First-principles data

When Sc4CoZnGa2 in R-3m is calculated with HSE06, the density of states within about 0.4 eV of the Fermi level is 0.356 states/eV per atom, the spin polarisation near the Fermi level is 0.03 % and the largest spin moment on one atom is 1.878 μB. When Sc₃SbSe₂ in #15 is calculated with r²SCAN-L, the density of states within about 0.4 eV of the Fermi level is 0.597 states/eV per atom. When the (001) surface of NbNi₂ in #139 (7.8-Å-thick slab) is calculated with r2SCAN, the work function is 5.08 eV. We ran PBEsol on Li₂CdSiTe₄ in #121 and found that its formation energy is -0.48 eV per atom. When substitutional Ga on the Zn site (site 1 of 4) in Ta₃MoZn₈ in #156 (substituted fraction x = 1/24) is calculated with r²SCAN+SOC (remark: doubtful: it includes the strain energy of another functional's geometry), the substitution energy is -0.36 eV. We ran r²SCAN+D3(BJ) on a sheet of BiSbSe3 in Pmn21 (1 layer) and found that its formation energy is -0.24 eV per atom. When substitutional Sn on the Ga site in B20 PdGa (substituted fraction x = 1/16) is calculated with r2SCAN, the substitution energy is 0.46 eV. When KAgF6 in R-3m is calculated with LDA, the bulk modulus is 40 GPa. When a neutral S-site vacancy (site 1 of 4) in Cd₄HgS₄Se in #8 (30-atom host supercell, chemical potentials taken from the elemental phases) is calculated with optB88-vdW (remark: doubtful: it includes the strain energy of another functional's geometry), the formation energy is 2.57 eV. When S substituting for As in K3BAs2 in C2/c (1 in 8) is calculated with vdW-DF2 (remark: doubtful: it includes the strain energy of another functional's geometry), the substitution energy is -0.57 eV. We ran PBE0 on a neutral Al-site vacancy in AuAlS₂ in #84 (32 atoms/cell) and found that its computed widest gap near the Fermi level is 2.656 eV, its computed gap between filled and empty levels is 1.389 eV, its net spin moment of the cell is 3 μB and its largest spin moment on one atom is 0.433 μB. We ran PBEsol on the (110) surface of ScInZnSe₃ in #63 (11.2-Å-thick slab) and found that its computed band gap is 1.37 eV. When the (001) surface of Au₆Ag₅Ge in #71 (6.1-Å-thick slab) is calculated with HSE06 (remark: doubtful: it includes the strain energy of another functional's geometry), the surface energy is 0.93 J/m². When Sc2VAsO8 in I-4m2 is calculated with DSH, the onset of strong absorption (10 per μm) is 6.608 eV, the reflectance at 589 nm is 10.15 %, the refractive index at 589 nm is 1.935, the extinction coefficient at 589 nm is 0.000, the refractive index at 193 nm is 2.544 and the extinction coefficient at 193 nm is 0.060. When ZrO2 in Pnma is calculated with r2SCAN (remark: doubtful: two programs disagree under PBEsol), the refractive index at 589 nm is 2.095. In the lab, ZrO2 (phase not stated) shows a refractive index of 2.1 (at 633 nm). When substitutional Bi on the Ta site in a sheet of Hf₂TaSSe₅ (substituted fraction x = 1/5) is calculated with HSE12s, the density of states within about 0.4 eV of the Fermi level is 0.177 states/eV per atom.